Crystal & Symmetry & Method & r2SCAN electron-phonon coupling constant λ at a doping of 0.1 electrons per atom & r2SCAN logarithmically averaged phonon energy ħω_log with 0.1 added electrons per atom [meV] & Superconducting critical temperature T_c at an electron doping of 0.1 per atom (anisotropic theory, r2SCAN) [K] & T_c at 0.1 e/atom electron doping (r2SCAN) [K] \\
\hline
HfZr2Se6 & P-3m1 & r2SCAN & 0.34 & 13.2 & 0.3 & 0.2 \\